| crystal | case | method | remark | lg(k/s⁻¹) for the reaction starting from the adsorbed state, 250 °C |
|---|---|---|---|---|
| amorphous Si3N4 with 4.3 NH2 and 4.3 NH per nm² | reaction [CHO2]* + Ru(tmm)(CO)3 → [CHO2]Ru(tmm)(CO)2* + CO (Ru(tmm)(CO)3 = tricarbonyl(trimethylenemethane)ruthenium) at a full inhibitor layer of HCOOH (bound by HCOOH + NH2* → CHO2* + NH3; 4.3 per nm²), 1.16 nm² cell, gas at 10 Pa | transition-state theory on rev-vdW-DF2//r2SCAN+rVV10 | not checked against measurements; an unconfirmed saddle; its edge-sharing tetrahedra may be unusually reactive; one patch of a glass that a learned potential made; the slab has a lower form; with estimated vibrations | -4.0 |